Computed values

first transition state in the aqueous cleavage of the Zr-O bond of Zr(OH)3-OZr(OH)3 (a cluster model of ZrO2) by HO2⁻ (keeping its O-O bond), 3 further explicit waters, etchant at 1 mol/L, a path on which the metal first binds the new group; at this point: Zr-O forms by B3LYP-D4/C-PCM → Zr(central)–O(leaving) bond length 2.149 Å, imaginary frequency magnitude 122 cm-1, interatomic distance r(Zr-O) for the developing bond 3.097 Å, ∠(forming bond, bond to LG) 72 degrees
elementary step NH₂NH* + * → NH₂N* + H* on Ir(100) by harmonic transition-state theory on optB88-vdW//rev-vdW-DF2 (remark: the same calculation in rev-vdW-DF2 missed its lab check on barriers) → base-10 logarithm of the forward reaction rate constant in s⁻¹ at 200 °C 4.4, base-10 logarithm of the forward reaction rate constant in s⁻¹ at 300 °C 6.1, base-10 logarithm of the forward reaction rate constant in s⁻¹ at 400 °C 7.4, log10 of the reverse rate coefficient in s⁻¹ per surface site at 300 °C, for unit coverages of the reacting species 2.6
pristine (110) surface of rutile GeO₂, ordered monolayer of the thiol C10H5F17S (R-SH → RS* + H*, R = 1H,1H,2H,2H-perfluorodecyl, H* on a surface anion), 1-molecule cell, 2.8 molecules/nm² by optB88-vdW on rev-vdW-DF2 geometries (remark: this kind of calculation missed its lab check; sensitive to the slab's thickness; such changes were mostly too negative) → coating-induced vacuum level shift without band bending -0.74 eV
substitutional Pd on one Si site 3.1 Å below the Si-terminated PtSi(011) surface, lattice parameters b < a < c by RPBE on rescaled rev-vdW-DF2 geometries (remark: the same calculation in rev-vdW-DF2 missed its lab check on pure metals) → substitutional formation energy E_form (Pd supplied by solid palladium, Si removed to solid silicon) 0.93 eV, energy change on moving the impurity to this site from an equivalent site 5.1 Å below the surface 0.04 eV